First-principles data

formula; system; functional; remark; result
Ru(0001) + (2×2)-O_hcp at θ = 1/4; "reaction [C4H9S]* + MoO2Cl2 → Cl* + [C4H9S]MoO2Cl at a full inhibitor layer of butanethiol (bound by BuSH → C4H9S* + ½ H2; 5.7 per nm²), simulation cell cross-section 1.76 nm²"; optB88-vdW//r2SCAN+rVV10; not checked against measurements; "reaction energy with the products still adsorbed, referenced to the separated reactants 1.03 eV; reaction energy to the fully separated products, referenced to the separated reactants 0.47 eV"
amorphous HfO2 with 6.7 OH/nm²; reaction O-H* + SiCl4 → O-SiCl3* + HCl, simulation cell cross-section 1.19 nm²; ωB97M-V//r2SCAN+rVV10; "not checked against measurements; one patch of a glass that a learned potential made"; "reaction energy with the products still adsorbed, referenced to the separated reactants -1.22 eV; reaction energy to the fully separated products, referenced to the separated reactants -0.93 eV; desorption energy E_des of the gas-phase product 0.29 eV"
model ruthenium native oxide, disordered RuO2 on Ru(0001), OH density 3.8 per nm²; "reaction O-H* + Hf(NMe2)4 → O-Hf(NMe2)3* + HNMe2 (Hf(NMe2)4 = tetrakis(dimethylamido)hafnium) at a full inhibitor layer of pyridine (bound by pyridine → pyridine*; 1.9 per nm²), less one molecule per cell,, simulation cell cross-section 1.57 nm²"; optB88-vdW//r2SCAN+rVV10; "not checked against measurements; its electronic state is in doubt; one patch of a glass that a learned potential made"; "reaction energy with the products still adsorbed, referenced to the separated reactants -3.09 eV; reaction energy to the fully separated products, referenced to the separated reactants -2.67 eV"
bare W(110); "reaction Mo(cht)(CO)3 → C10H7MoO3* + H* (by C-H scission; Mo(cht)(CO)3 = tricarbonyl(cycloheptatriene)molybdenum) at a full inhibitor layer of butanal (bound by butanal → C4H7O* + ½ H2; 4.0 per nm²), 1.48 nm² cell"; rev-vdW-DF2//r2SCAN+rVV10; "not checked against measurements; a product has no bond to the surface, and might desorb"; reaction energy with the products still adsorbed, referenced to the separated reactants 0.00 eV
H-terminated 4H-SiC(0001) (one H per surface Si atom); reaction Si-H* + MoF6 → Si-MoF5* + HF, simulation cell cross-section 0.98 nm²; HSE06-D3(BJ)//r2SCAN+rVV10; "not checked against measurements; on the hexagonally stacked one of this polytype's two terraces"; "reaction energy with the products still adsorbed, referenced to the separated reactants 0.95 eV; reaction energy to the fully separated products, referenced to the separated reactants 1.15 eV; desorption energy E_des of the gas-phase product 0.21 eV"
clean distorted cubic-phase TaN(100); "reaction RuCpEt(CO)2 → C9H9O2Ru* + H* (by C-H scission, with the H going to the surface's N; RuCpEt(CO)2 = dicarbonyl(cyclopentadienyl)(ethyl)ruthenium), simulation cell cross-section 1.54 nm²"; optB88-vdW//r2SCAN+rVV10; "not checked against measurements; a structure isn't fully relaxed; its electronic state is in doubt; the ideal slab's distortion is peculiar to this cell"; E(adsorbed products) − E(separated reactants), with the surface annealed -1.91 eV
pristine Cu(111); "reaction TiBr4 → TiBr3* + Br* at a full inhibitor layer of aniline (bound by aniline → C6H6N* + ½ H2; 5.4 per nm²), simulation cell cross-section 1.48 nm²"; r2SCAN+rVV10; "not checked against measurements; a surface atom is drawn up, over an unknown barrier; includes a rearrangement of the surface; the inhibitors move aside, over an unknown barrier"; reaction energy with the products still adsorbed, referenced to the separated reactants 0.43 eV
clean (100)-oriented TiN surface; "reaction MoO2Cl2 → MoO2Cl* + Cl* at a full inhibitor layer of 1,3-diisopropylimidazol-2-ylidene (bound by IiPr → C9H15N2* + ½ H2; 1.7 per nm²), simulation cell cross-section 1.78 nm²"; optB88-vdW//r2SCAN+rVV10; "not checked against measurements; its electronic state is in doubt"; reaction energy with the products still adsorbed, referenced to the separated reactants -3.19 eV
Si(100)-(2×1), with one H on each dimer atom, carrying the product of Si-H* + Mo(NMe2)4 → Si-Mo(NMe2)3* + HNMe2; reaction Mo(NMe2)3* + H2 → MoH(NMe2)2* + HNMe2, simulation cell cross-section 1.18 nm²; HSE06-D3(BJ)//r2SCAN+rVV10; "not checked against measurements; the precursor's own reaction is doubtful"; "reaction energy with the products still adsorbed, referenced to the separated reactants 0.02 eV; reaction energy to the fully separated products, referenced to the separated reactants 0.83 eV; desorption energy E_des of the gas-phase product 0.81 eV"
amorphous Si3N4 surface with 4.3 NH2 nm⁻² and 4.3 NH nm⁻²; "reaction [C2H5S2]* + Ru(tmm)(CO)3 → [C2H5S2]Ru(tmm)(CO)2* + CO (Ru(tmm)(CO)3 = tricarbonyl(trimethylenemethane)ruthenium) at a full inhibitor layer of 1,2-ethanedithiol (bound by ethanedithiol + NH2* → C2H5S2* + NH3; 3.4 per nm²), simulation cell cross-section 1.16 nm²"; ωB97M-V//r2SCAN+rVV10; "not checked against measurements; its edge-sharing tetrahedra may be unusually reactive; one patch of a glass that a learned potential made; the reference layer relaxed to a lower form; the slab has a lower form"; "reaction energy with the products still adsorbed, referenced to the separated reactants -0.11 eV; reaction energy to the fully separated products, referenced to the separated reactants 0.13 eV"
amorphous SiO2 with 4.1 OH per nm²; "reaction O-[C3H9Si]* + Ru(EtCp)(NC4H4) → O-Ru(NC4H4)* + [C3H9Si]EtCp (Ru(EtCp)(NC4H4) = (ethylcyclopentadienyl)(pyrrolyl)ruthenium) at a full inhibitor layer of (dimethylamino)trimethylsilane (bound by SiMe3(NMe2) + H* → SiC3H9* + C2H7N; 2.8 per nm²), less one molecule per cell,, 1.45 nm² cell"; ωB97M-V//r2SCAN+rVV10; "not checked against measurements; one patch of a glass that a learned potential made; the slab has a lower form"; "reaction energy with the products still adsorbed, referenced to the separated reactants 2.71 eV; reaction energy to the fully separated products, referenced to the separated reactants 3.72 eV"
amorphous MoO3, OH coverage 4.1 nm⁻² (native MoOx model); reaction RuCp2 → Ru(C5H5)* + C5H5* (RuCp2 = bis(cyclopentadienyl)ruthenium), simulation cell cross-section 1.46 nm²; rev-vdW-DF2//r2SCAN+rVV10; "not checked against measurements; one patch of a glass that a learned potential made"; reaction energy with the products still adsorbed, referenced to the separated reactants 1.72 eV